First-principles data

ordered Sn0.25Ge0.75Te (Cmc21)
functional: LDA
remark: doubtful: it includes the strain energy of another functional's geometry
energy of mixing from SnTe and GeTe in the Pnma structure: 53.09 meV/atom

Sn7GeTe8 (Cm)
functional: MACE-MPA-0 (machine-learned potential)
remark: doubtful: it includes the strain energy of another functional's geometry
energy of mixing from SnTe and GeTe in the Pnma structure: 5.496 meV/atom

Sn3Ge5Te8 (Cm)
functional: MS1
remark: doubtful: it includes the strain energy of another functional's geometry
energy of mixing from SnTe and GeTe in the Pnma structure: 48.53 meV/atom